Sc5SeS4 (Immm) by DFT (r2SCAN) → density of states within about 0.2 eV of the Fermi level 0.545 states/eV per atom
GaAgSeSO8 (Cm) by hybrid DFT (HSE06) → calculated band gap 3.74 eV
ordered Ga0.375Al0.625N (Pm), Pm order with 50% unlike pairs by PBE0@PBE → calculated smallest direct gap 5.284 eV
CoCuInSb (P2/m), +0.8% uniaxial strain along [010] by DFT-PBEsol → density of states within about 0.2 eV of the Fermi level 0.512 states/eV per atom, energy relative to the unstrained cell 0.367 meV/atom, uniaxial stress, positive in tension 0.931 GPa
IrBaK2O4 (I-4m2) by DFT-PBEsol → largest spin moment on one atom 1.104 μB
Te2I (C2/m), +4.5% shear strain between [001] and [010] by LC-ωPBE → calculated band gap 5.35 eV [measured: unstrained Te2I (phase not stated): band gap 0.69 eV (single crystal, thermal gap from conductivity, electrical conductivity vs temperature)]
HgZn2MgS4 (I-4) by HSE12s → calculated band gap 2.72 eV
C7H7IN2S (P-1), at 2 GPa by HSE06+D3 → volume 11.1 Å³ per atom
FeMoV6 (P4/mmm), +0.8% biaxial strain in the (001) plane by DFT-PBEsol → density of states within about 0.2 eV of the Fermi level 0.991 states/eV per atom, energy relative to the unstrained cell 1.970 meV/atom, mean in-plane stress, positive in tension 2.986 GPa
Cu3Pt2 (I4/mmm) by DFT (LDA) → volume 12.5 Å³ per atom
stannite InMn2CuSe4, -1% uniaxial strain along [110] by vdW-DF-C09 → largest spin moment on one atom 4.431 μB
Re7V2 (P-3m1), -1.6% biaxial strain in the (0001) plane by MS0 → density of states within about 0.2 eV of the Fermi level 0.740 states/eV per atom
elemental tantalum (Cccm) by DFT-PBEsol → density of states within about 0.2 eV of the Fermi level 0.831 states/eV per atom
Co3Ni (R-3m) by MEAM (force field) → elastic constant C44 79.32 GPa, Poisson's ratio (Hill average) 0.310, longitudinal speed of sound in a polycrystal 6.029 km/s, transverse speed of sound in a polycrystal 3.160 km/s, elastic Debye temperature 473.0 K
AlNiCo (I4mm) by DFT-PBEsol → formation energy -0.31 eV per atom
SbAs7O12 (P1) by PBEsol+D3 (remark: doubtful: it includes the strain energy of another functional's geometry) → formation energy -1.05 eV per atom